Task: estimate the r²SCAN result for Ti10B3C3Si4 (P2/m).
Answer: average distance between C and its 6 nearest neighbours 2.154 Å and average distance between B and its 6 nearest neighbours 2.187 Å

Q: What does r2SCAN+D3(BJ) give for Y<sub>6</sub>SiC<sub>2</sub>I<sub>6</sub> (C2/m, monoclinic)?
A: The average distance between C and its 6 nearest neighbours is 2.605 Å and the average distance between Si and its 6 nearest neighbours is 2.821 Å.

Q: What does r²SCAN give for Hf2Zr6SiCN4 (C2)?
A: The average distance between C and its 6 nearest neighbours is 2.291 Å and the average distance between Si and its 6 nearest neighbours is 2.513 Å.

Task: estimate the r²SCAN result for Ti10B5CSi4 (Pm).
Answer: average distance between C and its 6 nearest neighbours 2.163 Å and average distance between B and its 6 nearest neighbours 2.210 Å

Task: estimate the r²SCAN result for Zr<sub>4</sub>CN<sub>2</sub> (Imma, orthorhombic).
Answer: average distance between C and its 6 nearest neighbours 2.318 Å

Q: What does r²SCAN give for Nb<sub>2</sub>CN (Imm2, orthorhombic)?
A: The average distance between C and its 6 nearest neighbours is 2.247 Å.

Task: estimate the r²SCAN result for Zr<sub>4</sub>V<sub>8</sub>W<sub>4</sub>CN<sub>7</sub> (Fmm2, orthorhombic).
Answer: average distance between C and its 6 nearest neighbours 2.163 Å

Q: What does r²SCAN give for Zr<sub>6</sub>CN<sub>4</sub>O (C2, monoclinic)?
A: The average distance between C and its 6 nearest neighbours is 2.260 Å and the average distance between N and its 6 nearest neighbours is 2.300 Å.